With vdW-DF3-opt2, we obtain for Ga substituting for Ge in BaAg2Ge2 (I4/mmm) (25% Ga) a density of states within about 0.4 eV of the Fermi level of 0.396 states/eV per atom. Calculations on Bi on the Te site (next to 2 Pt and 1 Sn) in PtSnS2Te2 (Imm2) (substituted fraction x = 1/8) with r²SCAN yield a density of states within about 0.4 eV of the Fermi level of 0.231 states/eV per atom. With LDA, we obtain for Al on the Ga site in GaY2Te (C2/c) (substituted fraction x = 1/10) a density of states within about 0.4 eV of the Fermi level of 0.607 states/eV per atom. With GGA-PBEsol, we obtain for Be on the Ge site in L12 Fe3Ge (substituted fraction x = 1/8) a density of states within about 0.4 eV of the Fermi level of 0.802 states/eV per atom, a spin polarisation near the Fermi level of -47.42 %, a net spin moment of the cell of 51.69 μB and a largest spin moment on one atom of 2.239 μB. Calculations on P on the Se site (site 1 of 2) in PtY5Se4 (Fmmm) (substituted fraction x = 1/12) with r²SCAN yield a density of states within about 0.4 eV of the Fermi level of 0.529 states/eV per atom. With HSE06, we obtain for CoIrFe4Si2 (P-4m2) a density of states within about 0.4 eV of the Fermi level of 0.232 states/eV per atom, a spin polarisation near the Fermi level of 23.91 % and a largest spin moment on one atom of 3.185 μB. Calculations on AuPd4La2Sb3 (C222) with LDA yield a density of states within about 0.4 eV of the Fermi level of 0.469 states/eV per atom. With r²SCAN+D3(BJ), we obtain for Pt substituting for Cu in ZrRh2Cu (P4/mmm) (1 in 8) (remark: doubtful) a density of states within about 0.4 eV of the Fermi level of 0.769 states/eV per atom. With BEEF-vdW, we obtain for a neutral Mo-on-Ag antisite defect in AgMo7 (C2/m) (supercell size: 32 atoms) a density of states within about 0.4 eV of the Fermi level of 0.716 states/eV per atom. Calculations on Bi on the Te site (site 2 of 3) in NbHf2S3Te3 (P3m1) (substituted fraction x = 1/12) with r²SCAN+rVV10 yield a density of states within about 0.4 eV of the Fermi level of 0.427 states/eV per atom. With r²SCAN, we obtain for a neutral Ag-on-In antisite defect (10-fold site) in In8Ag4Sr (C2/m) (supercell size: 26 atoms) a density of states within about 0.4 eV of the Fermi level of 0.303 states/eV per atom. Calculations on a neutral Sn vacancy (site 1 of 6) in Sn6Ge9Si (Cm) (supercell size: 32 atoms) with TPSS yield a density of states within about 0.4 eV of the Fermi level of 0.213 states/eV per atom.